First-principles data

Formula; Symmetry; Case; Theory; Result
Cs2Zn2AsP; P-3m1; 2/2 superlattice; GGA-PBEsol; compression modulus 36 GPa
MnCoNi2; P4/mmm; -; TM; volume per atom 10.8 Å3/atom